Ru3B (Cmcm), (110) surface, 8.0 Å film by r2SCAN → work function 4.38 eV
TiNbMo4 (Cmmm), (100) surface, 8.9 Å film by PBEsol → work function 4.50 eV
(001) Zr5Ni2 surface (C2/c), film 9.3 angstroms in thickness by r2SCAN → work function 3.62 eV
SnGeIn4Te8 (C2/m), 2D form, 1-layer-thick film by r2SCAN → work function 5.19 eV